Simulation summary

Compound & Method & Remark & Cahill-Pohl minimum thermal conductivity at 300 K [W/(m K)] & Cahill-Pohl minimum thermal conductivity at high temperature [W/(m K)] & Longitudinal speed of sound [km/s] & Transverse speed of sound [km/s] \\
\hline
amorphous B51C49 (mass density 1.772 g cm⁻³) & r2SCAN+rVV10 & a learned potential made the glass & 1.6 & 2.6 & 10.7 & 6.15 \\